Simulation summary

1. O at an interstitial site in amorphous InGaZnO₄ formed by cooling at 270 K/ps, site where the defect resides as a peroxide in charge state 0, first O coordinated by In (2.15 Å), In (2.21 Å), Zn (2.36 Å), second O by Zn (1.99 Å), Zn (2.12 Å): HSE06 (relaxed in HSE06) (remark: a learned potential made the glass; not checked against measurements, and a related check on crystals missed; the RPA puts such levels lower in energy; one site in one model) Ec − ε(-2/0) 0.92 eV
2. H_i in amorphous SnO₂, site mean: HSE06 (relaxed in HSE06) (remark: a learned potential made the glass; not checked against measurements; the RPA puts such levels lower in energy) position of the (+1/-1) defect level below the bottom of the conduction band (hydride centres only in the -1 state) -1.48 eV
3. cubic SrTiO3 (Pm-3m), interstitial Mo: DD-RSH-CAM (remark: a lower state may be missing; less sure for a partly filled d or f shell; this method missed its lab check) Ec − ε(+4/+5) 2.11 eV
4. fluorine substituting for oxygen in amorphous indium gallium zinc oxide (In:Ga:Zn = 2:3:1), on the oxygen site formerly bound to gallium at 1.86 Å, zinc at 2.05 Å and indium at 2.10 and 2.30 Å: HISS (remark: a learned potential made the glass; not checked against measurements; one site in one model; one of its charges may have a lower form) Ec − ε(-1/+1) -1.08 eV
5. amorphous indium gallium oxide (1:5 In:Ga) with one O replaced by Cl, O site originally coordinated by three Ga atoms at 1.85, 1.90 and 1.91 Å: DFT-r2SCAN (remark: a learned potential made the glass; not checked against measurements; one site in one model; includes a lasting rearrangement of the glass) Ec − ε(-1/+1) -0.63 eV
6. amorphous gallium zinc oxide (2:1 Ga:Zn) with one O replaced by F, O site, d(Ga–O) = 1.84, 1.88 Å and d(Zn–O) = 1.96 Å in the defect-free cell: DD-PBE0 (remark: a learned potential made the glass; not checked against measurements; one site in one model; one of its charges may have a lower form; includes a lasting rearrangement of the glass) Ec − ε(-1/+1) 0.04 eV
7. an O vacancy in amorphous Ga-Zn oxide (Ga:Zn = 1:5), mean over sites: DFT-r2SCAN (remark: a learned potential made the glass; not checked against measurements; the RPA puts such levels lower in energy) Ec − ε(0/+2) 0.04 eV, thermodynamic transition level ε(+2/0) measured downwards from the CBM, after any downhill hop in each charge state -0.12 eV
8. hydrogen interstitial defect in amorphous In-Ga-Sn oxide of metal composition In:Ga:Sn = 4:1:1, S5 (155-atom structural model): DD-PBE0 (remark: a learned potential made the glass; not checked against measurements) level depth EC − ε(+1/-1) with each charge at its own most stable site (charge -1 limited to the hydride form) -1.13 eV, EC − ε(+1/-1) with each charge state at its lowest-energy site -0.83 eV
9. interstitial H in amorphous Sn-Zn oxide (Sn:Zn = 1:1), mean over samples: HISS (remark: a learned potential made the glass; not checked against measurements; some of its traps are shallow in r2SCAN, and may ionise in a larger cell) EC − ε(+1/-1) with each charge state at its lowest-energy site -0.26 eV
10. hydrogen interstitial defect in amorphous In-Ga-Mg oxide of metal composition In:Ga:Mg = 1:1:1, S1 (154-atom structural model): HSE06 (relaxed in HSE06) (remark: a learned potential made the glass; not checked against measurements; the RPA puts such levels lower in energy; corrected for the glass's own relaxation) level depth EC − ε(+1/-1) with each charge at its own most stable site (charge -1 limited to the hydride form) -0.60 eV, EC − ε(+1/-1) with each charge state at its lowest-energy site 0.02 eV
11. substitutional Zr on the B site (Zr_B) in freestanding monolayer h-BN: r2SCAN+rVV10 (remark: the electrons may not be bound; the conduction band edge is a weakly bound state; such values missed their lab check) Ec − ε(-1/0) 0.37 eV
12. interstitial H in amorphous In2O3 (in cells of 150 atoms), sample-averaged: HISS (remark: a learned potential made the glass; not checked against measurements) level depth EC − ε(+1/-1) with each charge at its own most stable site (charge -1 limited to the hydride form) -1.13 eV
13. chlorine substituting for oxygen in amorphous indium gallium zinc oxide (In:Ga:Zn = 3:1:1), site mean: DFT-HSE06 (remark: a learned potential made the glass; not checked against measurements; some sites trap no further electrons; some of its traps are shallow in r2SCAN, and may ionise in a larger cell) Ec − ε(-1/+1) -1.12 eV
14. hydrogen interstitial defect in amorphous In-Al-Zn oxide of metal composition In:Al:Zn = 3:1:2, sample-averaged: DFT-HSE06 (remark: a learned potential made the glass; not checked against measurements; the RPA puts such levels lower in energy) level depth EC − ε(+1/-1) with each charge at its own most stable site (charge -1 limited to the hydride form) -0.93 eV
15. Cl on O's site in amorphous Ga-Zn oxide (Ga:Zn = 1:1), at an O site originally bonded to Ga at 1.86 Å, Ga at 1.87 Å, Zn at 1.93 Å: DFT-r2SCAN (remark: a learned potential made the glass; not checked against measurements; one site in one model; in a larger cell the conduction band may take its electrons; the ion has left its site, so it's more like an interstitial near a neutral vacancy) Ec − ε(-1/+1) -0.54 eV
16. tungsten(VI) oxide (WO₃) (P2₁/c, monoclinic), Ru substitutional on W (Ru_W): DFT-HSE06 (remark: less sure for a partly filled d or f shell; a lower state may be missing; a charge may not be stable; the host's gap is unsure) Ec − ε(-3/-2) 0.37 eV